## a-InGaZnO4 obtained at a quenching rate of 3 K ps⁻¹, Ga atom (bonded to 5 O; 3.82 Å from the defect) at an O vacancy holding two H (charge +2; as one H on metal and a hydroxyl; the missing O was bonded to 1 In, 1 Ga and 2 Zn; nearest metals Ga at 1.9 Å, Zn at 2.1 Å, Zn at 2.5 Å, In at 2.6 Å and Ga at 3.5 Å)
HSE06 on r²SCAN geometries results
remark: such values missed their lab check; a learned potential made the glass; includes a lasting rearrangement of the glass; the sign means little, as η is near 1
C_Q (e²qQ/h) of ⁷¹Ga: -12.9 MHz